rock-salt SrTe (Fm-3m) by PBE+D3 (remark: without LO-TO splitting) -> maximum zone-center phonon frequency (no LO-TO splitting) 117 cm^-1
dinickel germanide (P6_3/mmc, hexagonal), +1% biaxial strain parallel to (0001) by PBE -> volume per atom 12.1 Å3/atom
SnSrRu2O6 (Imm2, orthorhombic) by PW91 -> computed band gap 0.00 eV
AlInC3N6 (R3c, rhombohedral), keeping the InGaC3N6 lattice by PBEsol -> average distance from each atom to its closest neighbor 1.390 Å, average Al-site bond length (6 nearest neighbors) 2.032 Å
Cr2Fe2C (P4/mmm), +1% uniaxial strain along [001] by LAK (remark: doubtful: the average over energy may be far from the value at the Fermi level itself, and can even change the other way) -> DOS within ~0.2 eV of EF 0.823 states/eV per atom
Li8CoO6 (P6_3cm, hexagonal), uniaxially strained by +2% along [0001] by CHGNet 0.3.0 (machine-learned potential) -> energy difference ΔE with respect to the unstrained lattice 0.872 meV/atom, uniaxial stress (tension positive) 1.421 GPa
InGaSb2 (P3m1, trigonal), -2% biaxial strain parallel to (0001) by PBEsol (remark: without LO-TO splitting) -> maximum zone-center phonon frequency (no LO-TO splitting) 210 cm^-1
4H-silicon carbide by PBE+rVV10L (remark: doubtful: it includes the strain energy of another functional's geometry) -> heat of formation -0.27 eV/atom [experiment: formation enthalpy -66.6 kJ/mol, or -0.345 eV/atom (4H)]
Zn5HgSe5Te (P3m1, trigonal) by PET-OMat-S (machine-learned potential) (remark: without LO-TO splitting) -> maximum zone-center phonon frequency (no LO-TO splitting) 223 cm^-1
YSi2VO8 (I-4m2, tetragonal), keeping the InSi2VO8 lattice by PBE -> direction-averaged hole mass mh (harmonic mean) 2.330 m_0
RhCoAl2 (Fm-3m, cubic) by PBEsol -> min. optical phonon freq. at Γ (imag. as negative) 217.4 cm^-1
nickel bromide, two-dimensional crystal by PBEsol -> computed band gap 0.62 eV